{"compound": "Hg3Zn5S5Se3", "space_group": "P3m1", "system": "I substituting for Se (next to 4 Hg), 1 in 9", "method": "r2SCAN+D3(BJ)", "remark": "doubtful: the moment doesn't fit the electron count, so bands are partly filled on this k-mesh", "net spin magnetic moment per cell [μ_B]": 0.556, "largest single-site spin moment (m_max) [μ_B]": 0.030}
{"compound": "3R-indium monoselenide", "system": "Ta replacing In (site 2 of 2), 1 in 14", "method": "LDA", "net spin magnetic moment per cell [μ_B]": 1.998, "largest single-site spin moment (m_max) [μ_B]": 0.980}
{"compound": "triclinic silver manganese indium telluride (AgMnInTe₃)", "space_group": "No. 1", "system": "neutral Ag-on-Mn antisite, 36-atom cell", "method": "LDA", "remark": "doubtful: the moment doesn't fit the electron count, so bands are partly filled on this k-mesh", "net spin magnetic moment per cell [μ_B]": 4.354, "largest single-site spin moment (m_max) [μ_B]": 4.588}
{"compound": "monoclinic rubidium sodium indium iodide (Rb₂NaInI₄)", "space_group": "No. 10", "system": "Te replacing I (next to 2 In, 1 Na and 3 Rb), 1 in 16", "method": "PBEsol", "net spin magnetic moment per cell [μ_B]": 1, "largest single-site spin moment (m_max) [μ_B]": 0.217}
{"compound": "Y₂CI₂", "system": "Hf replacing Y in a sheet, 1 in 14", "method": "vdW-DF2", "remark": "doubtful", "net spin magnetic moment per cell [μ_B]": 0.308, "largest single-site spin moment (m_max) [μ_B]": 0.017}
{"compound": "cubic rubidium magnesium manganese fluoride (Rb₂MgMnF₆)", "space_group": "No. 225", "system": "neutral Mg vacancy, 40-atom cell", "method": "PBEsol", "net spin magnetic moment per cell [μ_B]": 18, "largest single-site spin moment (m_max) [μ_B]": 4.367}
{"compound": "monoclinic CaWO₄ (calcium tungstate)", "space_group": "No. 15", "system": "Zr replacing Ca, 1 in 4", "method": "PBEsol", "remark": "doubtful: it relaxed to a cell whose proportions differ from the given one's by over 8%", "net spin magnetic moment per cell [μ_B]": 1.109, "largest single-site spin moment (m_max) [μ_B]": 0.405}
{"compound": "KAgF4", "space_group": "I4/mcm", "system": "neutral Ag interstitial, 24-atom cell", "method": "PBEsol+D3(BJ)", "remark": "doubtful", "net spin magnetic moment per cell [μ_B]": 0.000, "largest single-site spin moment (m_max) [μ_B]": 0.000}
{"compound": "monoclinic potassium cadmium chloride (K₂CdCl₄)", "space_group": "No. 12", "system": "Se replacing Cl (next to 2 Cd), 1 in 16", "method": "PBEsol", "net spin magnetic moment per cell [μ_B]": 1, "largest single-site spin moment (m_max) [μ_B]": 0.583}
{"compound": "rhombohedral AgCl (silver chloride)", "space_group": "No. 160", "system": "Se replacing Cl (site 2 of 4), 1 in 16", "method": "HSE06", "remark": "doubtful", "net spin magnetic moment per cell [μ_B]": 1}
{"compound": "monoclinic magnesium zirconium niobium oxide (MgZrNb₂O₈)", "space_group": "No. 5", "system": "neutral Mg-on-Nb antisite (site 1 of 2), 24-atom cell", "method": "r²SCAN", "net spin magnetic moment per cell [μ_B]": 3, "largest single-site spin moment (m_max) [μ_B]": 0.712}
{"compound": "V2O5", "space_group": "Fdd2", "system": "N substituting for O (site 1 of 3), 10% N", "method": "r2SCAN+rVV10", "net spin magnetic moment per cell [μ_B]": 1, "largest single-site spin moment (m_max) [μ_B]": 0.632}
{"compound": "trigonal Cd₅HgSeTe₅", "space_group": "No. 156", "system": "neutral Cd vacancy (site 4 of 5), 36-atom cell", "method": "HISS", "remark": "doubtful", "net spin magnetic moment per cell [μ_B]": 0.500, "largest single-site spin moment (m_max) [μ_B]": 0.079}
{"compound": "rhombohedral cesium rhodium fluoride (Cs₃RhF₆)", "space_group": "No. 148", "system": "Ba replacing Cs (site 1 of 2), 1 in 9", "method": "BLYP", "net spin magnetic moment per cell [μ_B]": 1, "largest single-site spin moment (m_max) [μ_B]": 0.391}
{"compound": "cubic strontium zirconium oxide (Sr₆ZrO₈)", "space_group": "No. 225", "system": "P replacing O (6-fold site), 6.25% P", "method": "r²SCAN", "net spin magnetic moment per cell [μ_B]": 0.999, "largest single-site spin moment (m_max) [μ_B]": 0.330}
{"compound": "βII-lithium manganese silicate", "system": "Bi replacing Mn, 1 in 4", "method": "vdW-DF-cx", "net spin magnetic moment per cell [μ_B]": 16, "largest single-site spin moment (m_max) [μ_B]": 4.468}
{"compound": "rhombohedral Ba₂CuO₂F", "space_group": "No. 166", "system": "Mg replacing Cu, 1 in 7", "method": "PBEsol", "net spin magnetic moment per cell [μ_B]": 1, "largest single-site spin moment (m_max) [μ_B]": 0.040}
{"compound": "rhombohedral CaGeO₃ (calcium metagermanate)", "space_group": "No. 148", "system": "neutral Ge vacancy, 40-atom cell", "method": "LDA", "net spin magnetic moment per cell [μ_B]": 1.997, "largest single-site spin moment (m_max) [μ_B]": 0.471}
{"compound": "CdHgZn2S4", "space_group": "P-42m", "system": "neutral Hg vacancy, 32-atom cell", "method": "r²SCAN", "remark": "doubtful: the moment doesn't fit the electron count, so bands are partly filled on this k-mesh", "net spin magnetic moment per cell [μ_B]": 1.622, "largest single-site spin moment (m_max) [μ_B]": 0.189}
{"compound": "orthorhombic ordered YSc₀.₇₅In₀.₂₅N₂", "space_group": "No. 44", "system": "Sr replacing Y (site 2 of 4), 1 in 8", "method": "BLYP", "remark": "doubtful", "net spin magnetic moment per cell [μ_B]": 0.471, "largest single-site spin moment (m_max) [μ_B]": 0.050}
{"compound": "orthorhombic ordered Mg₀.₄Cd₀.₆S₀.₂Se₀.₈", "space_group": "No. 44", "system": "As replacing Se (next to 1 Cd and 3 Mg), 1 in 12", "method": "r2SCAN+D3(BJ)-ATM", "net spin magnetic moment per cell [μ_B]": 1, "largest single-site spin moment (m_max) [μ_B]": 0.419}
{"compound": "SrS2", "space_group": "C2/c", "system": "Cl substituting for S, 1 in 16", "method": "optPBE-vdW", "remark": "doubtful", "net spin magnetic moment per cell [μ_B]": 0.333, "largest single-site spin moment (m_max) [μ_B]": 0.088}
{"compound": "rock-salt gallium nitride", "system": "Ru replacing Ga, 1 in 16", "method": "PBEsol", "net spin magnetic moment per cell [μ_B]": 1.062, "largest single-site spin moment (m_max) [μ_B]": 0.755}
{"compound": "Ga3AlN2P2", "space_group": "Amm2", "system": "Hg substituting for Al, 1 in 4", "method": "PBEsol", "remark": "doubtful", "net spin magnetic moment per cell [μ_B]": 0.179, "largest single-site spin moment (m_max) [μ_B]": 0.024}